crystal & symmetry & system & theory & remark & result \\
\hline
the gas-phase dissociative electron attachment e⁻ + SiH3(nBu) → SiH2(nBu)⁻ + H & - & - & PBE0-D3(BJ)//ωB97X-D3(BJ) & not checked against measurements & thermochemical threshold at 0 K 2.59 eV \\
Si vacancy near the interface of SiO2 on the polar faces of 4H-SiC (model 4) & - & SiO$_2$ on carbon-face (000$\bar{1}$) 4H-SiC, site in the SiC 3.8 Å away from interface 2, with 4 nearest-neighbour C & HSE06 & one site in one model & net spin moment of the cell at charge -4 0.00 Bohr magnetons; closest C–C distance across the vacancy at charge -4 3.36 Å \\
amorphous Si3N4 with 4.3 NH2 and 4.3 NH per nm² & - & reaction N-H* + MoF6 → N-MoF5* + HF at a full inhibitor layer of acetic acid (bound by AcOH + NH2* → C2H3O2* + NH3; 4.3 per nm²), 1.16 nm² cell, gas at 10 Pa & transition-state theory on HSE06-D3(BJ)//r2SCAN+rVV10 & not checked against measurements; its edge-sharing tetrahedra may be unusually reactive; its electronic state is in doubt; one patch of a glass that a learned potential made; the slab has a lower form; with estimated vibrations & Arrhenius activation energy of the surface reaction starting from the adsorbed state at 400 °C 0.88 eV; log10 of the forward rate constant from the adsorbed state (s⁻¹) at 400 °C 4.6 \\
Si-doped, O-deficient polar orthorhombic Pca2_1 ZrO$_2$ with Si on 6.25% of cation sites and uncompensated vacancies on 1.56% of O sites & - & zero stress, one Zr$_{30}$Si$_2$O$_{63}$ special quasirandom structure (SQS) & r2SCAN+rVV10 & - & effective coordination number of Si 4.8; average bond length of Si 1.731 Å; effective coordination number of Zr 6.4; average bond length of Zr 2.136 Å; effective coordination number of O 3.1; average bond length of O 2.085 Å \\
Si$_{0.5}$Ge$_{0.5}$(100)-2×1 passivated with one hydrogen atom per dimer atom & - & recoil ejection of SiH from the surface, kick 25° from the outward normal at a random open azimuth to the group SiH as a whole, which has 3 Si-Ge bonds to the surface and whose Si lies 1.47 Å below the highest atom, 1.22 nm² cell at 0 K & r2SCAN+rVV10 on r2SCAN geometries & not checked against measurements & E$_{removal}$ (neutral SiH to infinite separation, unrelaxed) 6.67 eV \\
the product complex of the gas-phase ligand exchange Rh(C2H4)2Cp + AlH3 → RhH(C2H4)2 + AlH2Cp & - & singlet & PW6B95-D3(BJ)//ωB97X-D3(BJ) & not checked against measurements & relative enthalpy at 298 K (vs. separated reactants) -80.3 kJ/mol \\
monoclinic IGZO (InGaZnO$_4$) & P2/m, monoclinic & vacancy on the gallium sublattice (VGa), ordered cation arrangement, net magnetization 0 μB (q = -1), 1 μB (q = -2), local-minimum rather than ground-state structure for q = -1 & r2SCAN & one charge is never the lowest (negative U); the same atoms are lower as another defect; a lower electronic state was found; less sure for a partly filled level; such barriers missed their lab check, and real ones can be far lower & classical barrier for electron capture at charge state -1 (configuration-coordinate diagram) 0.79 eV; electron capture barrier from Marcus theory (initial charge state -1) 0.90 eV; Marcus-theory energy barrier to hole capture, initial charge -2 0.01 eV \\
reaction Ru(C6H6)(chd)* → Ru(cyclo[CH2CHCHCHCHCH])(C6H6)* + H* on Ru(0001) precovered with 7.5 O per nm² & - & 1.59 nm² cell, chd: 1,3-cyclohexadiene & optB88-vdW//rev-vdW-DF2 & the same calculation in rev-vdW-DF2 missed its lab check on clean surfaces' barriers & E$_{TS}$ − E$_{IS}$, with the adsorbed reactant as initial state 1.13 eV; transition-state destabilisation relative to the clean surface, both energies referenced to the gas (positive = less stable) 0.25 eV \\
bare RuAl(110) & - & surface Al atom (bonded to 6 Ru and 3 Al, and to Ti of the adsorbate; 0.2 Å below the adsorbate-free surface's top heavy atom; one of 2 alike) beside intact adsorbed TiI4, coverage 1.00 per nm² & r2SCAN ΔSCF on r2SCAN+rVV10 geometries & its lab check passed, but had no case like this; partly dissociated, with a bond stretched by over 18%; at best metastable, as a reacted form is lower & Al 2p3/2 BE shift from the substrate signal -0.09 eV; Al 2p3/2 XPS shift due to initial-state effects, measured from the substrate's own peak 0.07 eV; ΔBE_final(Al 2p3/2) vs. substrate peak -0.16 eV \\
alpha-quartz silica & - & hydrogen-hafnium pair (H$_{i}$–Hf$_{Si}$), charge 0, spin 1/2, about C1 symmetry, nucleus: Si with 4 O at 1.60 to 1.62 Å, 3.7 Å from the atom with the most spin & r2SCAN on HSE06 geometries & this charge is never the stable one & ∫(ρ↑ − ρ↓) dV over the atom's Voronoi cell 0.003 electrons \\
dissociation of adsorbed C$_2$H$_6$ into C$_2$H$_5$* and H* on Al-terminated θ-CuAl$_2$(001) & - & - & optB88-vdW//rev-vdW-DF2 & the same calculation in rev-vdW-DF2 missed its lab check & E$_{TS}$ − E$_{IS}$, with the adsorbed reactant as initial state 1.42 eV; transition-state energy relative to the gas-phase reactant 1.17 eV \\
the gas-phase protolysis SiF4 + N2H4 → SiF3NHNH2 + HF & - & - & r2SCAN-D4//ωB97X-D3(BJ) & the same calculation in ωB97M-V missed its lab check on activation energies & ΔH‡(298 K) relative to separated reactants on the singlet surface 88.4 kJ/mol \\
isolated Ir adatom on Ir(111) with in-surface Au at a concentration of 1/4 ML & - & - & PBEsol & not checked against measurements; the added element's arrangement is assumed & lowest hopping diffusion barrier 1.429 eV; barrier for replacement of a surface-layer atom by the adatom (exchange process) 1.530 eV \\
3C-silicon carbide & F$\bar{4}$3m, cubic & hydrogen-for-carbon substitution (HC), defect charge +3, carrier-phonon scattering not included & r2SCAN + T-matrix and Boltzmann transport & this method missed its lab check on dopants that give free carriers; the defect's scattering is probably a little low; rough, as an atom is too loosely held to be harmonic & threshold defect concentration (10% decrease in lattice thermal conductivity κ$_{lat}$, 300 K) 2e+18 per cm³; threshold defect concentration (50% decrease in lattice thermal conductivity κ$_{lat}$, 300 K) 4e+19 per cm³ \\
diamond cubic silicon & - & substitutional hafnium dopant (HfSi), ground-state structure at each charge state q & DD-r2SCAN & - & relaxation volume of the defect with charge 0 14.9 Å3; dE_f/dε for biaxial strain in the (001) plane, tension positive, q = 0 -116 meV/%; formation energy change per unit tensile strain under [110] uniaxial stress, defect charge 0 -54 meV/% \\
Ga-Lu co-doped wurtzite AlN with 16.7% Ga and 16.7% Lu on the cation sites & - & zero stress, one Al$_{32}$Ga$_8$Lu$_8$N$_{48}$ special quasirandom structure (SQS) & r2SCAN+rVV10 & - & open-circuit LA velocity along c, v$_L$^D 7.84 km s⁻¹ \\